Calculations on an O atom (bonded to 2 In, 1 Ga and 1 Zn; 3.38 Å from the defect) at an O vacancy holding one H (charge +1; as H on metal; the missing O was bonded to 1 Ga and 2 Zn; nearest metals Ga at 1.6 Å, Zn at 2.0 Å, Zn at 2.1 Å, Zn at 3.4 Å and Ga at 3.6 Å) in amorphous InGaZnO4 of low density (5.24 g/cm³) with r2SCAN (remark: not checked against measurements; a learned potential made the glass; without the cell's charged background, about 0.2 eV higher per unit of positive charge; with the core hole its sign may differ) yield an initial-state oxygen 1s core-electron binding energy minus its mean value in the film without defects of 0.42 eV and an initial-state ΔBE(O 1s) vs. the same atom without the defect of 0.22 eV.
Calculations on an O atom (of a hydroxyl; neighbours In at 2.18 Å (which has 5 O), In at 2.20 Å (6 O), In at 2.25 Å (5 O); H at 0.972 Å; 0.97 Å from the defect) at interstitial H (charge +1; as a hydroxyl; nearest metals In at 2.6 Å, In at 2.6 Å, In at 2.7 Å, In at 3.1 Å and In at 3.3 Å) in am-In2O3 with r2SCAN (remark: not checked against measurements; a learned potential made the glass; without the cell's charged background, about 0.2 eV higher per unit of positive charge; with the core hole its sign may differ) yield an initial-state oxygen 1s core-electron binding energy minus its mean value in the film without defects of 1.18 eV and an initial-state ΔBE(O 1s) vs. the same atom without the defect of 1.74 eV.
Calculations on an O atom (bonded to 1 In, 1 Ga and 2 Zn; 3.38 Å from the defect) at an O vacancy (charge 0; the missing O was bonded to 1 In, 1 Ga and 2 Zn; nearest metals Ga at 1.7 Å, Zn at 1.8 Å, Zn at 1.9 Å, In at 2.6 Å and Ga at 3.3 Å) in amorphous 3:1:2 indium-gallium-zinc oxide with r2SCAN (remark: not checked against measurements; a learned potential made the glass; with the core hole its sign may differ) yield an initial-state oxygen 1s core-electron binding energy minus its mean value in the film without defects of 0.47 eV and an initial-state ΔBE(O 1s) vs. the same atom without the defect of 0.01 eV.
With r2SCAN, we obtain for an O atom (bonded to 3 In and 1 Ga; 3.19 Å from the defect) at an O vacancy (charge 0; the missing O was bonded to 3 In; nearest metals In at 1.6 Å, In at 2.0 Å, In at 2.2 Å, Ga at 3.0 Å and Zn at 3.2 Å) in amorphous 4:2:3 indium-gallium-zinc oxide (remark: not checked against measurements; a learned potential made the glass; with the core hole its sign may differ) an initial-state oxygen 1s core-electron binding energy minus its mean value in the film without defects of 0.20 eV and an initial-state ΔBE(O 1s) vs. the same atom without the defect of -0.16 eV.
With r2SCAN, we obtain for an O atom (bonded to 1 In and 2 Ga; 2.92 Å from the defect) at an O vacancy (charge +2; the missing O was bonded to 1 In and 2 Ga; nearest metals Ga at 1.9 Å, In at 2.5 Å, Ga at 2.7 Å, In at 3.4 Å and Ga at 3.5 Å) in amorphous In-Ga-O with In:Ga = 1:1 (remark: not checked against measurements; a learned potential made the glass; includes a lasting rearrangement of the glass; without the cell's charged background, about 0.2 eV higher per unit of positive charge; with the core hole its sign may differ) an initial-state oxygen 1s core-electron binding energy minus its mean value in the film without defects of 0.07 eV and an initial-state ΔBE(O 1s) vs. the same atom without the defect of 0.12 eV.
With r2SCAN, we obtain for an O atom (of a hydroxyl; neighbours Zn at 2.01 Å (which has 4 O), In at 2.12 Å (5 O); H at 0.971 Å; 0.97 Å from the defect) at interstitial H (charge -1; as a hydroxyl; nearest metals Zn at 2.4 Å, Zn at 2.5 Å, In at 2.7 Å, In at 2.7 Å and In at 3.5 Å) in amorphous In-Zn-O with In:Zn = 5:1 (remark: not checked against measurements; a learned potential made the glass; it may ionize in a larger cell; metals trap two of the electrons, and in HSE06 such forms are almost never as stable as charge +1; includes a lasting rearrangement of the glass; without the cell's charged background, about 0.2 eV higher per unit of positive charge; with the core hole its sign may differ) an initial-state oxygen 1s core-electron binding energy minus its mean value in the film without defects of 0.53 eV and an initial-state ΔBE(O 1s) vs. the same atom without the defect of 0.93 eV.
Calculations on an O atom (bonded to 3 In and 1 Zn; 3.54 Å from the defect) at an O vacancy (charge 0; the missing O was bonded to 2 In and 3 Zn; nearest metals Zn at 2.0 Å, In at 2.0 Å, Zn at 2.1 Å, In at 2.2 Å and Zn at 2.5 Å) in amorphous In-Zn-O with In:Zn = 1:2 with r2SCAN (remark: not checked against measurements; a learned potential made the glass; it may ionize in a larger cell; with the core hole its sign may differ) yield an initial-state oxygen 1s core-electron binding energy minus its mean value in the film without defects of -0.01 eV and an initial-state ΔBE(O 1s) vs. the same atom without the defect of -0.11 eV.
Calculations on an O atom (bonded to 3 In and 1 Ga; to 2 In and 1 Ga without the defect; 2.68 Å from the defect) at an O vacancy holding two H (charge 0; as two H on metals; the missing O was bonded to 1 In, 1 Ga and 2 Zn; nearest metals Ga at 1.9 Å, Zn at 2.1 Å, Zn at 2.1 Å, In at 2.4 Å and Zn at 3.3 Å) in amorphous In-Ga-Zn oxide (In:Ga:Zn = 2:1:3) with r2SCAN (remark: not checked against measurements; a learned potential made the glass; with the core hole its sign may differ) yield an initial-state oxygen 1s core-electron binding energy minus its mean value in the film without defects of -0.30 eV and an initial-state ΔBE(O 1s) vs. the same atom without the defect of 0.16 eV.